Crystal  Space group  Method  Density [g/cm³]
Mn₄F₁₁  P1, no. 1  r2SCAN+U  3.31